| compound | space group | method | result |
|---|---|---|---|
| Sr2Pt8P | Amm2 | r2SCAN | mean Bader charge (Sr) 1.46 e; mean Bader charge (Pt) -0.40 e; mean Bader charge (P) 0.27 e |
| TiFe$_{2}$Pt | P4/mmm | r2SCAN | mean Bader charge (Ti) 1.41 e; mean Bader charge (Fe) 0.07 e; mean Bader charge (Pt) -1.55 e |
| WCrPt$_{6}$ | P4/mmm | r2SCAN | mean Bader charge (W) 1.44 e; mean Bader charge (Cr) 1.10 e; mean Bader charge (Pt) -0.42 e |
| Zr3TeI7 | P3m1 | r2SCAN+rVV10 | mean Bader charge (Zr) 1.67 e; mean Bader charge (Te) -0.94 e; mean Bader charge (I) -0.58 e |